Calculated properties

amorphous HfO2 with 6.7 OH per nm², reaction Hf(NMe2)4 → HfC8H24N4(H)* (in which the surface's O-H bond parts, with what it took from the surface in brackets; Hf(NMe2)4 = tetrakis(dimethylamido)hafnium) at a full inhibitor layer of acetylacetone (enol) (bound by Hacac + OH* → C5H7O2* + H2O; 3.3 per nm²), 1.19 nm² cell by r2SCAN+rVV10 (remark: one patch of a glass that a learned potential made) -> reacting N-H distance at the transition state 1.48 Å, reacting O-H distance at the transition state 1.12 Å